Calculated properties

PBE gives CsSrBr3 (#1) a longest distance from Sr to its first shell of neighbours of 3.017 Å.
PBE gives Sr2HfRuO6 (#12) ((001) biaxial strain, ε = -2%) a longest distance from Sr to its first shell of neighbours of 3.202 Å and a strain normal to the (001) plane of 1.871 %.
PBEsol predicts that ordered Ba0.5Sr0.5Zr0.5Hf0.5O3 (#47) (at 7.5 GPa) has a longest distance from Sr to its first shell of neighbours of 2.892 Å and a change in volume of -3.975 %.
PBEsol gives Sr2BiNbO6 (#25) (at 4 GPa) a longest distance from Sr to its first shell of neighbours of 2.501 Å and a change in volume of -5.853 %.